First-principles data

Formula	Space group	System	Theory	Remark	Result
CsMgBe3F9	P-6c2, hexagonal	-	DFT (r2SCAN)	-	bulk modulus 53 GPa
Hf3FeCo2N	P4mm, tetragonal	-	DFT (r2SCAN)	the magnetic order is undecided	largest atomic moment 1.95 μB; magnetisation 0.00 T; size of the spin polarisation at Fermi level 0.00 %
Y2O3	P6_3cm, hexagonal	-	DFT (r2SCAN)	-	net moment 0.00 μB/atom
CaMo2Al20	Fd-3m	-	DFT (r2SCAN)	-	net moment 0.00 μB/atom
Ti2Mn3Ga	P6_3/mmc, hexagonal	double counting: fixed, bands: pbesol, kelvin: 600	PBEsol+DMFT at 600 K with a fixed double counting, paramagnetic	-	paramagnet's gap by DMFT 0.0 eV; mass enhancement by DMFT 1.43; electronic heat capacity coefficient γ by DMFT, per formula unit 16.2 mJ/(mol K²); paramagnet's largest lasting local moment along one axis by DMFT 0.41 μB; largest instantaneous local moment along one axis by DMFT 2.02 μB
Cr4VWS12	Amm2, orthorhombic	double counting: fixed, bands: pbesol, kelvin: 600	PBEsol+DMFT at 600 K with a fixed double counting	-	magnetic ions' share of the states at the poorer edge of the gap by DMFT, taken as 0 if there is no gap or a wide band sets it 0.00 %
ZnIrCl5	C2/c, monoclinic	non-spin-polarized	r2SCAN+U+rVV10	-	volume 21.4 Å³/atom
GdAl22O34	P-1, triclinic	-	DFT (r2SCAN)	-	energy of formation -3.25 eV/atom
ZrGaSi2	I4/mmm, tetragonal	-	DFT (r2SCAN)	-	density 5.28 g/cm³; energy above competing phases 235 meV/atom; cohesive energy 4.73 eV/atom; states at Fermi level 0.46 per eV per atom
full-Heusler Sr2AuBi	-	-	r2SCAN+rVV10	-	calculated band gap 0.62 eV
NaMgScTeO6	P21	-	DFT (r2SCAN)	-	shear modulus 78 GPa; Young's modulus 198 GPa
BaCo2N2	P-3m1, trigonal	-	DFT (r2SCAN)	-	energy of formation -0.06 eV/atom
MnVI4	Fdd2	-	r2SCAN+U+rVV10	-	net moment 0.00 μB/atom
Ba(VO)2F8·H2O	Fdd2, orthorhombic	-	hybrid DFT (HSE06)	-	calculated least direct gap 4.56 eV; density 2.34 g/cm³; energy above competing phases 24 meV/atom
Au6AlP3	P2_1/c, monoclinic	-	r2SCAN+rVV10	-	volume 18.4 Å³/atom
RbAgSnBi2	P3m1, trigonal	-	DFT (r2SCAN)	-	net moment 0.00 μB/atom
TiV5Ga2	Pmmm, orthorhombic	-	DFT (r2SCAN)	-	volume 14.4 Å³/atom
Cr2SiO4	P42/mcm	-	r2SCAN+U	-	net moment 0.00 μB/atom
RuIrO3	P21/m	-	DFT (r2SCAN)	the magnetic order is undecided	net moment 0.05 μB/atom
LaAg3SnO5	P21/c	-	r2SCAN+rVV10	-	calculated band gap 1.22 eV
CdZnTe2	I-42d, tetragonal	-	DFT (r2SCAN)	-	bulk modulus 45 GPa
K7Ti7SbTe13	P1, triclinic	-	DFT (r2SCAN)	-	calculated band gap 0.24 eV
pseudowollastonite-type BaGeO3	-	(11-1) slab	DFT (r2SCAN)	-	surface energy 0.59 J/m2
Ge3MoN4	Pnc2, orthorhombic	-	DFT (r2SCAN)	-	volume 13.1 Å³/atom
CaV4CoInSi	Pmma, orthorhombic	-	DFT (r2SCAN)	-	volume 17.1 Å³/atom
Fe2Ti3N3	I4/mmm, tetragonal	u: 4.6, double counting: following, bands: r2scan, kelvin: 600	r2SCAN+DMFT at 600 K with U = 4.6 eV, paramagnetic	-	paramagnet's gap by DMFT 0.0 eV
BaO	R-3, rhombohedral	-	DFT (r2SCAN)	-	volume 29.6 Å³/atom
FeMo3O6	Pc, monoclinic	start: HSE06	G0W0@HSE06	-	band gap by G0W0 from HSE06 1.56 eV; least direct gap within one spin by G0W0 from HSE06 1.59 eV; splitting of the conduction edge between the spins by G0W0 from HSE06 1.10 eV; splitting of the valence edge between the spins by G0W0 from HSE06 0.17 eV
LiFe2(PO4)3	R-3, rhombohedral	-	r2SCAN+U	-	volume 12.0 Å³/atom
MgCuZn3	R-3m, rhombohedral	-	DFT (r2SCAN)	-	density 6.35 g/cm³; energy above competing phases 71 meV/atom; cohesive energy 2.09 eV/atom; states at Fermi level 0.27 per eV per atom
PtSnO	P42/mmc	-	r2SCAN+rVV10	-	volume 15.9 Å³/atom
CrRuF8	P-1, triclinic	-	r2SCAN+U+rVV10	-	largest atomic moment 1.96 μB; magnetisation 0.00 T; size of the spin polarisation at Fermi level 100 %; lead of parallel spins over the best other order -52 meV per magnetic atom